Simulation summary

cubic SrIrAs [P213, No. 198] by r2SCAN+rVV10 -> V/N 23 A^3/atom
orthorhombic NdScO3 [Pnma, No. 62] by a fit to the RPA's screening (on r2SCAN's bands) -> inverse screening length 1.42 Å⁻¹
CaFe2O4-type BaDy2O4 by PBE0 -> optical dielectric constant 3.84, lowest optical phonon frequency at Γ 49 cm^-1, top of the phonon spectrum at Γ with the LO–TO correction applied 585 cm^-1
tetragonal Sc2ZrCd [P4/mmm, No. 123] by DFT-r2SCAN -> V/N 23 A^3/atom